Relaxed structures from a DFT study of interstitial H in amorphous In-W oxide (In:W = 5:1)

They can include metastable forms and reference structures, such as a clean host or a free molecule. Learned potentials proposed many of the starting structures, and made any amorphous part.

A periodic cell (HIn50O105W10, charge +1), relaxed in HSE06:
166
Lattice="13.1715 0 0 0 13.1715 0 0 0 13.1715" pbc="T T T"
W 6.53 10.025 0.142
O 8.166 10.924 0.11
In 8.241 2.798 0.15
In 1.794 10.537 0.233
In 1.541 0.569 0.51
O 2.577 3.393 0.643
O 9.707 4.135 0.586
In 11.806 9.383 0.575
O 6.551 0.398 0.683
O 3.253 12.347 0.78
O 12.795 1.62 0.915
O 12.281 4.877 1.002
In 0.552 6.292 0.985
O 3.988 6.741 1.143
In 6.245 7.022 1.152
In 8.643 12.641 1.241
O 4.464 1.769 1.305
O 5.678 10.821 1.473
O 7.416 8.723 1.568
O 6.897 3.096 1.67
O 13.067 10.771 1.673
O 10.098 6.812 1.805
O 12.976 8.037 1.872
O 2.524 9.908 2.066
W 6.112 1.321 2.288
O 10.435 13.132 2.328
In 10.443 4.868 2.434
O 1.556 1.007 2.524
O 10.582 9.695 2.519
W 12.665 2.11 2.639
In 2.93 2.657 2.588
O 1.842 5.812 2.56
In 3.917 11.411 2.555
O 5.707 5.805 2.725
O 7.852 1.071 2.85
W 3.694 6.043 2.849
O 11.112 2.897 2.874
In 11.628 11.606 2.916
O 8.087 11.564 2.953
O 0.701 3.367 3.136
In 8.554 9.513 3.186
O 5.434 13.022 3.172
In 11.328 7.785 3.277
In 0.879 9.661 3.279
In 6.763 4.252 3.531
O 5.532 2.444 3.695
O 3.695 4.358 3.666
O 8.668 4.987 3.814
O 11.7 5.802 3.865
O 12.543 0.913 3.977
O 3.763 7.248 4.021
In 9.472 0.419 4.107
In 0.449 5.178 4.226
O 4.789 10.329 4.227
O 9.372 7.607 4.269
O 0.175 11.543 4.292
O 3.019 12.028 4.396
O 3.093 1.973 4.546
In 6.551 11.669 4.466
In 1.467 0.178 4.571
O 12.533 8.933 4.695
O 1.085 7.063 4.773
O 10.531 11.799 4.84
O 2.177 9.511 5.13
O 7.82 10.05 5.123
W 9.087 6.181 5.417
W 4.444 2.829 5.485
O 5.79 4.034 5.489
O 7.906 13.098 5.522
W 3.548 10.529 5.631
O 10.151 1.561 5.744
In 12.076 10.762 5.843
O 7.4 6.002 5.973
O 0.227 4.302 6.07
O 10.068 4.788 6.055
O 0.915 1.295 6.25
O 5.127 1.423 6.248
W 0.545 7.927 6.248
In 8.975 11.395 6.281
O 5.385 11.567 6.313
In 12.032 1.12 6.471
O 9.566 7.201 6.83
O 4.239 9.226 6.823
O 3.397 3.443 6.868
O 12.414 6.938 6.875
O 2.795 11.621 6.949
O 0.246 9.645 7.004
In 8.474 1.36 7.073
In 11.789 4.866 7.237
O 1.869 7.522 7.325
O 10.491 10.267 7.252
O 12.442 12.365 7.289
In 1.267 3.031 7.394
H 9.139 3.793 7.388
In 4.963 13.062 7.68
In 5.957 9.932 7.784
O 12.232 2.711 7.946
In 6.664 6.039 7.899
O 4.649 6.194 8.043
In 9.122 8.82 7.989
O 7.89 10.616 7.987
O 9.414 12.914 7.971
O 8.699 3.245 8.066
In 1.072 11.108 8.235
O 6.78 0.896 8.301
O 7.117 8.081 8.261
In 3.511 7.934 8.518
In 3.794 4.493 8.838
O 1.761 4.577 8.763
In 11.015 11.765 8.801
O 10.804 5.345 8.945
O 3.785 1.112 8.988
O 5.549 11.634 9.127
O 2.352 9.808 9.313
In 7.678 12.249 9.325
O 1.303 1.954 9.535
O 5.592 3.829 9.564
O 5.032 9.016 9.565
O 12.621 10.692 9.639
O 1.52 12.583 9.632
O 7.671 5.815 9.732
O 9.854 8.616 9.858
In 12.392 2.272 9.998
In 9.29 4.295 9.965
In 6.434 2.026 10.112
W 2.521 0.722 10.205
O 2.618 7.104 10.229
In 11.062 7.031 10.254
O 13.058 7.099 10.279
O 11.694 0.242 10.428
In 6.654 7.904 10.387
O 9.491 11.653 10.356
In 4.066 10.59 10.533
In 1.192 5.444 10.625
In 1.166 8.682 10.682
O 7.715 0.55 10.78
O 10.473 2.699 10.907
O 3.131 4.01 11.117
O 5.203 6.61 11.111
O 3.611 12.559 11.08
In 9.764 0.594 11.229
O 12.989 3.92 11.163
O 7.734 3.364 11.329
In 6.399 4.986 11.34
O 10.205 5.584 11.512
In 12.524 11.601 11.49
In 9.509 9.931 11.599
O 4.939 1.772 11.719
O 7.586 9.123 11.693
O 2.388 1.51 11.962
O 2.949 9.406 11.992
O 5.63 11.088 12.063
In 3.601 7.37 12.224
O 0.218 9.603 12.278
W 3.785 3.111 12.496
In 11.408 4.066 12.486
O 1.687 6.432 12.508
O 10.546 8.254 12.462
O 0.958 12.252 12.492
O 10.943 11.057 12.687
In 4.86 13.01 12.743
O 5.098 4.214 12.9
O 7.42 6.088 12.929
O 5.463 8.537 13.032
In 9.372 6.65 13.121
O 9.256 1.012 13.16

A periodic cell (HIn50O105W10, charge +1), relaxed in r2SCAN:
166
Lattice="13.1715 0 0 0 13.1715 0 0 0 13.1715" pbc="T T T"
W 6.551 10.056 0.115
O 8.198 10.964 0.078
In 8.191 2.772 0.196
In 1.803 10.558 0.26
In 1.605 0.669 0.47
O 2.442 3.15 0.597
O 9.646 4.206 0.567
In 11.802 9.381 0.595
O 6.582 0.496 0.692
O 3.316 12.451 0.743
O 12.787 1.646 0.831
O 12.242 4.861 0.994
In 0.538 6.271 0.965
O 3.969 6.822 1.147
In 6.219 7.071 1.121
In 8.63 12.685 1.258
O 5.672 10.922 1.395
O 4.49 1.811 1.505
O 7.404 8.771 1.553
O 6.88 3.178 1.733
O 13.087 10.75 1.692
O 10.043 6.831 1.853
O 12.992 8.017 1.873
O 2.583 9.955 2.078
O 10.439 13.12 2.298
W 6.114 1.377 2.357
In 10.445 4.854 2.443
O 1.549 0.977 2.527
O 1.855 5.738 2.515
O 10.609 9.696 2.532
In 3.945 11.515 2.542
W 12.624 2.07 2.575
In 2.855 2.672 2.636
O 5.718 5.887 2.743
O 7.931 1.091 2.8
O 11.05 2.853 2.829
W 3.703 6.058 2.833
O 8.072 11.528 2.932
In 11.68 11.651 2.945
O 0.673 3.321 3.12
In 8.582 9.514 3.202
O 5.483 13.034 3.226
In 11.354 7.775 3.295
In 0.926 9.624 3.288
O 3.75 4.342 3.622
In 6.732 4.321 3.599
O 12.49 0.784 3.813
O 8.668 5.029 3.832
O 11.724 5.776 3.849
O 5.7 2.444 3.868
O 3.698 7.251 4.033
In 9.549 0.565 4.089
In 0.484 5.152 4.19
O 4.821 10.333 4.189
O 0.232 11.486 4.315
O 9.445 7.645 4.394
O 3.043 12.06 4.403
In 6.632 11.694 4.49
In 1.41 0.147 4.575
O 3.134 1.966 4.593
O 1.085 7.073 4.694
O 12.538 8.905 4.711
O 10.643 11.917 4.891
O 2.196 9.517 5.133
O 7.918 10.063 5.186
W 9.11 6.151 5.429
W 4.464 2.847 5.547
O 7.993 13.152 5.52
O 5.692 4.185 5.568
W 3.598 10.534 5.594
O 10.159 1.78 5.676
In 12.122 10.7 5.854
O 0.309 4.233 6.01
O 10.126 4.784 6.014
O 7.406 6.021 5.973
O 0.725 1.239 6.207
W 0.57 7.849 6.245
O 5.449 11.541 6.287
In 9.064 11.494 6.304
O 5.223 1.493 6.356
In 11.835 0.95 6.656
O 12.443 6.816 6.847
O 4.259 9.218 6.802
O 3.355 3.404 6.914
O 9.584 7.073 7
O 0.276 9.534 7.047
O 2.895 11.668 6.956
In 8.584 1.43 7.118
In 11.847 4.731 7.157
O 10.518 10.241 7.249
O 1.931 7.408 7.269
In 1.246 2.926 7.373
O 12.612 12.205 7.351
In 4.927 13.02 7.642
In 6.002 9.913 7.748
O 10.007 13.128 7.722
In 6.63 5.986 7.893
In 9.09 8.847 7.93
O 12.141 2.728 7.968
O 4.617 6.181 8.037
O 7.93 10.733 8.021
H 10.119 6.111 8.14
O 6.889 0.633 8.24
O 7.114 8.085 8.2
In 1.134 11.108 8.177
O 8.384 2.984 8.534
In 3.521 7.944 8.507
O 1.668 4.587 8.714
In 3.723 4.488 8.832
O 10.641 5.522 8.774
In 11.083 11.67 8.842
O 3.758 1.091 8.915
O 5.45 11.571 9.114
O 1.265 1.882 9.34
O 2.396 9.811 9.256
O 5.56 3.842 9.548
In 7.466 12.155 9.548
O 5.061 8.986 9.568
O 12.677 10.547 9.709
O 1.449 12.502 9.714
In 6.78 2.179 9.764
O 7.636 5.856 9.754
O 9.82 8.704 9.837
In 12.431 2.227 10.011
In 9.238 4.276 9.972
W 2.502 0.676 10.149
O 13.02 7.122 10.246
O 2.555 7.159 10.212
O 9.447 11.719 10.303
O 11.721 0.199 10.447
In 6.67 7.858 10.384
In 11.044 7.203 10.457
In 4.076 10.577 10.531
In 1.17 5.465 10.585
In 1.09 8.775 10.598
O 7.639 0.596 10.845
O 10.492 2.689 10.908
O 3.07 4.063 11.032
O 3.642 12.596 11.049
O 12.977 3.924 11.133
O 5.151 6.603 11.103
In 9.746 0.607 11.204
O 7.708 3.41 11.405
In 6.311 4.955 11.367
O 10.225 5.548 11.448
In 12.575 11.608 11.51
In 9.495 9.97 11.598
O 7.578 9.16 11.651
O 2.255 1.551 11.793
O 4.843 1.854 11.819
O 2.933 9.449 11.976
O 5.718 11.153 11.969
In 3.553 7.396 12.191
O 0.225 9.579 12.317
W 3.706 3.157 12.438
O 10.539 8.194 12.445
In 11.396 3.993 12.483
O 1.704 6.348 12.507
O 0.972 12.272 12.558
O 10.95 11.039 12.665
In 4.955 13.042 12.695
O 7.377 6.139 12.878
O 4.925 4.329 12.974
O 5.445 8.595 12.988
In 9.368 6.525 13.148
O 9.311 1.049 13.158

A periodic cell (HIn50O105W10, charge +1), relaxed in HSE06:
166
Lattice="13.1715 0 0 0 13.1715 0 0 0 13.1715" pbc="T T T"
W 6.545 10.069 0.126
O 8.18 10.972 0.086
In 8.205 2.792 0.196
In 1.792 10.549 0.258
In 1.607 0.666 0.472
O 2.459 3.092 0.587
O 9.662 4.212 0.556
In 11.803 9.373 0.579
O 6.556 0.475 0.72
O 12.806 1.643 0.846
O 3.308 12.464 0.771
O 12.241 4.893 0.941
In 0.543 6.278 0.961
O 3.985 6.835 1.133
In 6.236 7.083 1.112
In 8.602 12.695 1.266
O 5.648 10.895 1.403
O 4.508 1.805 1.571
O 7.401 8.783 1.554
O 6.899 3.152 1.731
O 13.053 10.732 1.697
O 12.975 8.014 1.846
O 10.028 6.816 1.852
O 2.552 9.982 2.08
O 10.407 13.088 2.309
W 6.12 1.359 2.379
In 10.462 4.857 2.429
O 1.549 0.986 2.536
O 1.863 5.775 2.506
O 10.59 9.675 2.532
W 12.659 2.075 2.577
In 2.868 2.66 2.642
In 3.934 11.513 2.563
O 5.727 5.879 2.701
O 7.933 1.084 2.818
O 11.103 2.877 2.808
W 3.712 6.062 2.807
O 8.041 11.533 2.931
In 11.648 11.626 2.935
O 0.702 3.331 3.118
In 8.572 9.538 3.186
O 5.488 13.033 3.25
In 11.353 7.769 3.275
In 0.907 9.646 3.286
In 6.733 4.323 3.57
O 3.757 4.35 3.555
O 12.488 0.79 3.793
O 8.659 5.035 3.846
O 11.771 5.779 3.787
O 5.748 2.443 3.89
O 3.74 7.225 4.022
In 9.534 0.53 4.097
In 0.501 5.149 4.192
O 4.809 10.362 4.21
O 0.199 11.482 4.305
O 9.464 7.627 4.402
O 3.019 12.057 4.409
In 6.616 11.683 4.504
In 1.384 0.124 4.573
O 3.179 1.985 4.596
O 1.11 7.043 4.734
O 12.555 8.886 4.698
O 10.625 11.869 4.875
O 2.206 9.507 5.115
O 7.909 10.061 5.161
W 9.097 6.161 5.428
O 5.662 4.214 5.536
O 8.001 13.126 5.537
W 4.493 2.848 5.551
W 3.573 10.529 5.612
O 10.168 1.742 5.671
In 12.112 10.691 5.848
O 0.308 4.239 6.016
O 10.154 4.827 5.983
O 7.397 6.03 5.971
O 0.719 1.25 6.184
W 0.565 7.845 6.245
In 9.058 11.466 6.29
O 5.42 11.56 6.31
O 5.268 1.529 6.385
In 11.846 0.952 6.667
O 12.449 6.817 6.849
O 4.265 9.229 6.81
O 3.371 3.392 6.912
O 2.828 11.614 6.942
O 9.538 7.079 7.008
O 0.26 9.535 7.027
In 8.614 1.418 7.118
In 11.847 4.729 7.151
O 10.506 10.241 7.248
O 1.913 7.444 7.29
O 12.603 12.199 7.335
In 1.257 2.93 7.361
In 4.998 13.05 7.662
O 10.024 13.131 7.723
In 5.987 9.942 7.773
In 6.639 6.082 7.875
O 12.15 2.729 7.965
In 9.095 8.852 7.954
O 7.928 10.738 8.009
H 10.117 6.105 8.137
O 4.631 6.183 8.076
O 6.929 0.644 8.244
O 7.111 8.133 8.241
In 1.098 11.081 8.196
O 8.416 2.98 8.528
In 3.514 7.943 8.513
O 1.7 4.574 8.712
In 3.746 4.467 8.819
O 10.64 5.517 8.757
In 11.072 11.675 8.831
O 3.745 1.036 8.907
O 5.485 11.588 9.137
O 1.267 1.86 9.318
O 2.373 9.809 9.285
In 7.504 12.167 9.54
O 5.523 3.78 9.625
O 5.037 8.999 9.571
O 7.604 5.853 9.733
O 12.643 10.583 9.708
O 1.435 12.492 9.716
In 6.833 2.198 9.756
O 9.846 8.707 9.841
In 12.439 2.236 10.004
In 9.237 4.293 9.962
W 2.487 0.655 10.136
O 2.564 7.154 10.217
O 13.027 7.122 10.262
O 9.458 11.721 10.303
In 6.64 7.88 10.413
O 11.723 0.227 10.477
In 11.06 7.219 10.476
In 4.067 10.58 10.542
In 1.181 5.462 10.57
In 1.119 8.746 10.631
O 7.686 0.615 10.813
O 10.502 2.713 10.904
O 3.042 4.041 11.026
O 12.975 3.936 11.103
O 5.158 6.612 11.128
O 3.617 12.581 11.055
In 9.763 0.632 11.215
O 7.723 3.434 11.408
In 6.308 4.957 11.359
O 10.219 5.566 11.431
In 12.57 11.617 11.509
O 7.572 9.195 11.635
In 9.492 9.97 11.592
O 2.229 1.526 11.768
O 4.804 1.818 11.857
O 2.94 9.438 11.993
O 5.694 11.156 11.996
In 3.551 7.386 12.199
O 0.231 9.581 12.307
W 3.691 3.142 12.416
In 11.4 4.025 12.45
O 10.53 8.188 12.447
O 1.699 6.357 12.5
O 10.956 11.01 12.646
O 0.945 12.259 12.599
In 4.928 13.025 12.718
O 4.907 4.305 12.941
O 7.384 6.151 12.871
O 5.476 8.599 12.98
In 9.372 6.515 13.147
O 9.277 1.047 13.157

A periodic cell (HIn50O105W10, charge +1), relaxed in r2SCAN:
166
Lattice="13.1715 0 0 0 13.1715 0 0 0 13.1715" pbc="T T T"
O 9.331 1.006 0.001
W 6.568 10.062 0.086
O 8.212 10.958 0.092
In 8.212 2.736 0.198
In 1.793 10.592 0.247
In 1.578 0.697 0.521
O 2.429 3.128 0.638
O 9.658 4.142 0.6
In 11.806 9.378 0.559
O 6.584 0.498 0.704
O 3.3 12.476 0.752
O 12.759 1.612 0.97
O 12.247 4.824 1.015
In 0.518 6.253 1.001
In 6.199 7.076 1.124
O 3.962 6.849 1.177
In 8.669 12.68 1.286
O 5.671 10.925 1.365
O 4.489 1.819 1.538
O 7.395 8.773 1.53
O 6.892 3.152 1.73
O 13.081 10.756 1.677
O 10.094 6.835 1.803
O 13.006 8.035 1.869
O 2.568 9.968 2.065
O 10.511 0.014 2.368
W 6.125 1.384 2.358
In 10.427 4.87 2.44
O 10.591 9.708 2.483
In 3.949 11.5 2.518
O 1.524 0.986 2.596
O 1.852 5.747 2.556
W 12.614 2.083 2.7
In 2.859 2.688 2.672
O 5.71 5.882 2.743
O 7.947 1.064 2.827
W 3.698 6.066 2.86
In 11.642 11.598 2.925
O 11.062 2.887 2.952
O 8.115 11.53 2.959
O 0.669 3.353 3.157
In 8.568 9.478 3.185
O 5.475 13.025 3.214
In 11.345 7.799 3.27
In 0.909 9.645 3.274
In 6.76 4.333 3.591
O 3.763 4.351 3.651
O 8.672 5.051 3.792
O 11.718 5.813 3.837
O 5.751 2.443 3.89
In 9.508 0.47 4.149
O 12.525 0.937 4.119
O 3.704 7.251 4.07
In 0.453 5.182 4.245
O 4.795 10.283 4.175
O 9.399 7.67 4.27
O 0.196 11.549 4.305
O 3.074 12.035 4.39
In 6.57 11.667 4.451
In 1.499 0.147 4.598
O 3.212 1.961 4.601
O 1.068 7.102 4.716
O 12.516 8.955 4.696
O 10.508 11.791 4.856
O 2.162 9.525 5.129
O 7.782 10.008 5.146
W 9.138 6.208 5.423
W 4.511 2.862 5.574
O 5.737 4.196 5.579
W 3.59 10.508 5.588
O 7.912 13.115 5.551
In 12.072 10.764 5.849
O 10.154 1.497 5.892
O 10.14 4.81 5.959
O 7.448 6.018 5.993
O 0.225 4.237 6.053
W 0.544 7.925 6.238
O 1.046 1.267 6.3
In 8.93 11.356 6.28
O 5.411 11.528 6.275
In 12.161 1.181 6.417
O 5.281 1.514 6.399
O 9.643 7.216 6.845
O 4.229 9.2 6.802
O 3.407 3.45 6.932
O 12.43 6.897 6.859
O 2.869 11.671 6.942
O 0.241 9.633 7.026
H 10.165 0.244 7.144
In 8.263 1.43 7.102
In 11.774 4.822 7.241
O 1.892 7.495 7.288
O 10.476 10.267 7.267
O 12.472 12.36 7.305
In 1.302 3.041 7.442
In 4.836 12.989 7.639
In 5.968 9.866 7.757
O 9.632 12.992 7.848
O 12.211 2.719 7.933
In 6.654 5.971 7.9
In 9.091 8.816 7.997
O 4.636 6.192 8.055
O 7.874 10.68 8.05
O 7.117 8.056 8.228
In 1.11 11.156 8.178
O 6.75 0.582 8.339
O 8.255 2.941 8.527
In 3.496 7.927 8.53
O 1.714 4.657 8.754
In 11.059 11.665 8.849
O 3.732 1.1 8.934
In 3.757 4.522 8.902
O 10.751 5.318 8.929
O 5.381 11.523 9.097
O 2.364 9.826 9.261
O 1.27 1.941 9.412
O 5.541 3.824 9.629
O 5.037 8.956 9.584
In 7.388 12.089 9.608
O 12.682 10.588 9.669
O 1.412 12.543 9.71
O 7.619 5.831 9.777
O 9.892 8.658 9.845
In 6.708 2.133 9.867
In 9.243 4.236 9.926
In 12.385 2.239 9.984
W 2.483 0.698 10.177
O 2.54 7.164 10.243
In 11.009 6.997 10.253
O 13.007 7.109 10.296
O 9.412 11.678 10.294
O 11.678 0.175 10.385
In 6.635 7.827 10.414
In 4.045 10.566 10.535
In 1.145 5.46 10.641
In 1.059 8.77 10.587
O 7.613 0.538 10.89
O 10.465 2.64 10.91
O 3.057 4.059 11.09
O 5.124 6.564 11.134
O 3.618 12.591 11.058
In 9.725 0.56 11.21
O 12.969 3.892 11.167
O 7.71 3.376 11.42
In 6.33 4.941 11.409
O 10.168 5.53 11.499
In 12.579 11.631 11.494
O 7.58 9.182 11.611
In 9.533 9.933 11.583
O 2.279 1.548 11.843
O 4.859 1.854 11.831
O 5.743 11.174 11.936
O 2.93 9.457 11.995
In 3.534 7.4 12.214
O 0.224 9.631 12.287
W 3.704 3.144 12.479
In 11.367 4.003 12.487
O 1.699 6.338 12.55
O 10.539 8.228 12.45
O 10.951 11.076 12.649
O 0.951 12.32 12.569
In 4.951 13.037 12.697
O 7.374 6.153 12.892
O 4.923 4.312 13.019
O 5.461 8.598 12.957
In 9.363 6.597 13.121

A periodic cell (HIn50O105W10, charge +1), relaxed in HSE06:
166
Lattice="13.1715 0 0 0 13.1715 0 0 0 13.1715" pbc="T T T"
O 9.292 0.999 -0.001
W 6.558 10.072 0.103
O 8.188 10.965 0.103
In 8.23 2.755 0.2
In 1.782 10.581 0.25
In 1.577 0.693 0.521
In 11.801 9.378 0.548
O 2.446 3.071 0.627
O 9.681 4.143 0.589
O 6.552 0.47 0.732
O 3.288 12.484 0.783
O 12.775 1.609 0.987
O 12.251 4.855 0.965
In 0.522 6.266 0.996
In 6.221 7.082 1.116
O 3.983 6.863 1.164
In 8.636 12.683 1.296
O 5.646 10.889 1.384
O 7.391 8.78 1.535
O 4.503 1.81 1.601
O 6.909 3.121 1.727
O 13.047 10.742 1.683
O 10.074 6.82 1.801
O 12.989 8.038 1.847
O 2.535 9.996 2.076
W 6.127 1.362 2.376
In 10.435 4.874 2.429
O 10.47 13.146 2.373
O 1.861 5.796 2.547
O 10.574 9.691 2.491
In 3.936 11.498 2.543
O 1.528 1.001 2.604
W 12.651 2.101 2.701
In 2.873 2.681 2.675
O 5.719 5.87 2.703
O 7.943 1.054 2.845
W 3.708 6.076 2.836
O 11.112 2.913 2.929
In 11.609 11.578 2.917
O 8.088 11.526 2.963
O 0.7 3.37 3.156
In 11.341 7.794 3.248
In 8.556 9.489 3.177
O 5.479 13.019 3.238
In 0.886 9.668 3.276
In 6.759 4.328 3.562
O 3.763 4.364 3.583
O 8.663 5.052 3.805
O 11.768 5.819 3.77
O 5.79 2.438 3.906
O 12.522 0.951 4.096
O 3.75 7.229 4.06
In 9.491 0.435 4.151
In 0.471 5.189 4.244
O 4.78 10.311 4.202
O 9.401 7.656 4.262
O 0.164 11.55 4.295
O 3.05 12.036 4.405
In 6.557 11.655 4.468
In 1.472 0.132 4.588
O 3.247 1.982 4.602
O 12.532 8.94 4.689
O 1.096 7.08 4.767
O 10.497 11.76 4.852
O 2.168 9.523 5.122
O 7.776 10.003 5.13
W 9.115 6.226 5.418
O 5.707 4.211 5.547
W 4.537 2.852 5.577
W 3.569 10.508 5.611
O 7.921 13.09 5.568
In 12.064 10.767 5.848
O 10.159 1.472 5.876
O 10.172 4.876 5.93
O 7.437 6.004 6.001
O 0.234 4.266 6.061
W 0.536 7.93 6.244
O 1.028 1.294 6.256
In 8.925 11.327 6.266
O 5.388 11.54 6.3
In 12.159 1.182 6.422
O 5.318 1.53 6.417
O 9.578 7.249 6.834
O 4.233 9.209 6.813
O 3.425 3.428 6.933
O 12.426 6.915 6.865
O 2.824 11.628 6.944
O 0.228 9.647 7.008
H 10.171 0.202 7.112
In 8.3 1.42 7.101
In 11.779 4.83 7.232
O 1.864 7.542 7.321
O 10.468 10.275 7.271
O 12.454 12.37 7.29
In 1.309 3.048 7.423
In 4.893 13.007 7.663
In 5.951 9.889 7.788
O 9.646 12.992 7.838
O 12.218 2.724 7.922
In 6.661 6.055 7.895
In 9.093 8.835 8.024
O 7.869 10.684 8.035
O 4.647 6.188 8.088
In 1.093 11.122 8.204
O 6.787 0.594 8.337
O 7.114 8.098 8.275
O 8.293 2.935 8.519
In 3.491 7.919 8.539
O 1.747 4.638 8.752
In 11.057 11.682 8.842
O 3.724 1.052 8.932
In 3.782 4.491 8.883
O 10.748 5.324 8.91
O 5.417 11.537 9.128
O 2.347 9.818 9.299
O 1.27 1.917 9.384
O 5.013 8.965 9.59
In 7.43 12.105 9.59
O 5.51 3.767 9.698
O 12.657 10.621 9.667
O 1.4 12.536 9.707
O 7.596 5.822 9.761
O 9.913 8.642 9.849
In 6.769 2.151 9.852
In 9.247 4.25 9.919
In 12.391 2.247 9.97
W 2.468 0.681 10.164
In 11.031 6.987 10.228
O 13.02 7.101 10.307
O 2.552 7.156 10.252
O 9.425 11.674 10.287
O 11.678 0.196 10.405
In 6.61 7.851 10.447
In 1.163 5.451 10.63
In 1.089 8.735 10.628
In 4.038 10.567 10.55
O 7.662 0.556 10.853
O 10.478 2.659 10.904
O 12.966 3.903 11.132
O 3.033 4.037 11.081
O 3.589 12.576 11.064
In 9.745 0.579 11.223
O 5.136 6.571 11.157
O 7.725 3.394 11.424
In 6.333 4.942 11.403
O 10.175 5.548 11.481
In 12.577 11.634 11.493
O 7.574 9.219 11.596
In 9.532 9.926 11.575
O 2.247 1.527 11.816
O 4.818 1.817 11.87
O 2.936 9.443 12.017
O 5.707 11.173 11.977
In 3.538 7.388 12.223
O 0.229 9.631 12.281
W 3.69 3.13 12.456
In 11.377 4.029 12.458
O 1.697 6.346 12.543
O 10.52 8.239 12.469
O 10.956 11.055 12.626
O 0.926 12.305 12.609
In 4.915 13.02 12.72
O 7.388 6.16 12.884
O 5.494 8.596 12.947
O 4.905 4.288 12.988
In 9.374 6.593 13.113

A periodic cell (HIn50O105W10, charge -1), relaxed in r2SCAN:
166
Lattice="13.1715 0 0 0 13.1715 0 0 0 13.1715" pbc="T T T"
W 6.551 9.971 0.13
O 8.19 10.893 0.092
In 8.26 2.76 0.195
In 1.835 10.577 0.217
In 1.606 0.624 0.453
O 2.549 3.332 0.608
O 9.76 4.071 0.635
In 11.824 9.428 0.592
O 6.563 0.394 0.671
O 3.323 12.373 0.697
O 12.804 1.703 0.811
In 0.613 6.283 1.028
O 12.363 4.817 1.053
O 4.054 6.71 1.234
In 6.265 6.95 1.246
O 4.498 1.813 1.317
In 8.655 12.614 1.297
O 5.692 10.793 1.448
O 7.461 8.653 1.57
O 13.089 10.831 1.682
O 6.948 3.091 1.754
O 10.204 6.836 1.768
O 13.055 8.068 1.873
O 2.571 9.939 2.052
W 6.121 1.328 2.297
O 10.398 0.021 2.395
In 10.51 4.877 2.426
O 1.613 0.998 2.457
O 10.627 9.715 2.504
In 3.956 11.468 2.515
W 12.69 2.123 2.56
In 2.934 2.67 2.585
O 1.926 5.75 2.582
O 7.859 0.966 2.818
O 5.764 5.676 2.844
W 3.787 5.986 2.944
O 8.026 11.428 2.89
O 11.121 2.876 2.959
In 11.655 11.69 2.956
O 0.753 3.335 3.144
In 8.597 9.456 3.218
O 5.424 13.001 3.174
In 11.388 7.806 3.277
In 0.914 9.686 3.277
O 12.606 0.789 3.743
In 6.914 4.122 3.74
O 5.567 2.406 3.762
O 3.69 4.298 3.793
O 8.74 5.088 3.76
O 11.775 5.817 3.842
O 3.819 7.217 4.108
In 9.573 0.744 4.207
In 0.516 5.158 4.235
O 4.806 10.284 4.182
O 9.428 7.645 4.282
O 0.238 11.528 4.325
In 6.62 11.676 4.446
O 3.046 12.022 4.383
O 3.065 1.918 4.539
In 1.482 0.188 4.561
O 1.117 7.086 4.719
O 12.554 8.937 4.703
O 10.577 11.806 4.842
O 2.19 9.51 5.137
O 8.565 2.565 5.194
O 7.857 10.019 5.174
H 9.219 3.275 5.363
W 9.165 6.177 5.424
W 4.404 2.801 5.507
O 7.984 13.1 5.471
O 5.753 4.024 5.606
W 3.604 10.524 5.586
O 10.178 4.751 5.947
In 12.102 10.751 5.858
O 7.498 5.917 6.029
O 0.267 4.303 6.071
O 0.831 1.274 6.21
O 5.069 1.359 6.239
W 0.588 7.909 6.236
In 9.018 11.442 6.272
O 5.442 11.515 6.26
In 11.873 1.105 6.376
O 9.701 7.167 6.84
O 4.246 9.203 6.801
O 3.346 3.396 6.894
O 12.45 6.907 6.856
O 0.284 9.606 7.023
O 2.904 11.675 6.966
In 8.29 1.485 7.054
In 11.813 4.843 7.266
O 1.92 7.461 7.301
O 10.512 10.269 7.267
O 12.528 12.315 7.327
In 1.222 2.969 7.402
In 4.815 12.958 7.644
In 6.012 9.861 7.72
In 9.13 8.803 7.944
O 9.419 13.011 7.895
O 12.204 2.757 7.961
In 6.662 5.814 7.962
O 4.645 6.175 7.99
O 7.918 10.608 7.994
O 6.664 0.756 8.221
O 7.143 7.984 8.162
In 1.084 11.143 8.199
In 3.546 7.918 8.506
O 8.34 3 8.552
In 3.752 4.502 8.837
O 1.71 4.591 8.757
In 11.031 11.804 8.787
O 3.725 1.132 8.918
O 10.808 5.36 8.962
O 5.51 11.555 9.082
O 2.388 9.819 9.262
In 7.635 12.266 9.278
O 5.653 3.951 9.443
O 1.27 1.941 9.471
O 5.089 8.964 9.545
O 12.631 10.624 9.648
O 1.478 12.548 9.686
In 6.741 2.198 9.832
O 7.716 5.855 9.81
O 9.796 8.596 9.854
In 12.383 2.278 9.996
In 9.316 4.254 9.957
W 2.508 0.719 10.175
O 2.621 7.126 10.232
In 11.051 7.04 10.287
O 13.059 7.115 10.313
In 6.739 7.853 10.314
O 9.473 11.664 10.314
O 11.692 0.22 10.393
In 4.111 10.571 10.488
In 1.21 5.457 10.64
In 1.157 8.736 10.639
O 7.681 0.567 10.751
O 10.504 2.677 10.975
O 3.667 12.581 11.016
O 3.184 4.053 11.071
O 5.226 6.603 11.095
In 9.741 0.576 11.214
O 13.021 3.921 11.184
O 7.742 3.389 11.421
In 6.423 4.992 11.406
In 12.548 11.609 11.468
O 10.217 5.572 11.556
In 9.511 9.954 11.583
O 4.965 1.853 11.722
O 7.624 9.023 11.723
O 2.388 1.55 11.886
O 2.973 9.425 11.966
O 5.678 11.042 12.018
In 3.645 7.381 12.23
O 0.244 9.625 12.293
O 10.589 8.282 12.434
W 3.826 3.139 12.476
In 11.437 4.039 12.519
O 1.761 6.405 12.547
O 0.981 12.287 12.472
In 4.958 13.028 12.636
O 10.948 11.098 12.677
O 5.077 4.296 12.972
O 7.446 6.026 13.021
In 9.363 6.72 13.118
O 5.464 8.48 13.069
O 9.271 0.964 13.167
